dimagnesium tricarbide [#12], Ag<sub>Mg</sub> center, 1 out of 24 by r²SCAN => net spin magnetic moment per cell 1 μ_B, max. atomic spin moment m<sub>s</sub> 0.115 μ_B
Pd₁₂TeSeS₂ [Imm2, No. 44] by r²SCAN (remark: doubtful: it relaxed to a cell whose proportions differ from the given one's by over 8%) => compression modulus 110 GPa